## undercoordinated Si site (one dangling bond, three bonds to C) occupied by B instead of Si near the interface of SiO$_2$ on {0001}-oriented 4H-SiC, 0.8 Å into the 4H-SiC from interface 1, the Si face, (0001), of 4H-SiC against SiO2
hybrid DFT (HSE06) results
remark: one site in one model
net spin moment (charge state -2): 0.00 μB
length of the B atom's shortest bond, to C (charge state -2): 1.698 Å
intrinsic atomic orbital (IAO) charge of the B atom (charge state -2): -0.25 e

## an O vacancy with added 2 F near the interface of amorphous SiO2 on amorphous InGaZnO4 (model 2), 0.5 Å into the amorphous InGaZnO4 from interface 2
hybrid DFT (HSE06) results
remark: one site in one model
net spin moment (charge state 0): 0.00 μB